DFT results

crystal, symmetry, case, method, remark, static εr
LiCaCoH6, F-43m, "+2% biaxial strain in the (110) plane, other dimensions held", DFT (PBEsol), -, 12
Cs3LaIn2S6, Cm, -, DFT (PBEsol), -, 15
cubic Fr2PdH6, Fm-3m, P = 2 GPa, DFT (PBEsol), -, 6
cubic K3VSe4, I-43m, -, DFT (PBEsol), doubtful, 11